r2SCAN run on Fe3PdAs8 (P2/m) finished: K0 = 114 GPa
r2SCAN run on TiFeGe2 (Pbam), single lithium impurity atom finished: dissolution energy of lithium = -0.32 eV, ΔH_sol(Li) at saturation = 0.29 eV, lattice volume change per dissolved lithium atom = -0.8 Å³
r2SCAN run on Mn2FeRh (F-43m) finished: ρ = 8.20 g/cm^3, energy relative to competing phases = 134 meV/atom, atomization energy per atom = 4.29 eV per atom, density of states at the Fermi level = 0.47 per eV per atom
LDA run on Lu2Ni2Al (Immm) finished: shear elastic modulus = 47 GPa, Young's modulus E = 125 GPa
r2SCAN run on YTi2N3 (Immm) finished: theoretical energy gap = 0.00 eV
r2SCAN run on Pd4Cu3 (C2/m), (110) surface finished: E_surf = 1.58 J/m^2
r2SCAN run on Pt13B2 (P-1) finished: shear elastic modulus = 61 GPa, Young's modulus E = 168 GPa
r2SCAN run on Mg16FeCo15Ge16 (I-42m) finished: magnetic moment per atom = 0.02 μB/atom